O vacancy with added F near the interface of orthorhombic Hf0.5Zr0.5O2(100) on amorphous SiO2, 0.3 Å into the orthorhombic Hf0.5Zr0.5O2 from interface 1 by DFT-r2SCAN (remark: one site in one model; not checked against measurements) => binding energy (positive if bound) relative to interstitial F 5.9 Å into the amorphous SiO2 (Fermi level at the VBM of orthorhombic Hf0.5Zr0.5O2) 1.62 eV, binding energy (positive if bound) relative to interstitial F 5.9 Å into the amorphous SiO2 (Fermi level at mid-gap of orthorhombic Hf0.5Zr0.5O2) 3.06 eV, binding energy (positive if bound) relative to interstitial F 5.9 Å into the amorphous SiO2 (Fermi level at the CBM of orthorhombic Hf0.5Zr0.5O2) -0.22 eV